DFT results

crystal; symmetry; case; method; result
shandite-type Ni₃Sn₂S₂; R3̄m; +1.5% (0001) biaxial strain, out-of-plane dimension fixed; DFT-LDA; "density of states within about 0.2 eV of the Fermi level 0.503 states/eV per atom; energy relative to the unstrained cell 4.191 meV/atom; mean in-plane stress, positive in tension 2.784 GPa"
YPt₂; Fd3̄m; -; DFT (PBE); density of states within about 0.2 eV of the Fermi level 0.547 states/eV per atom
RuCoSi₂; P4/mmm; with the lattice vectors of RuCoAl₂; SCAN; "density of states within about 0.2 eV of the Fermi level 0.538 states/eV per atom; mean Fermi velocity 3.478 10⁵ m/s"
alpha-elemental tin; Fd3̄m; P = 2 GPa; DFT-LDA; density of states within about 0.2 eV of the Fermi level 0.037 states/eV per atom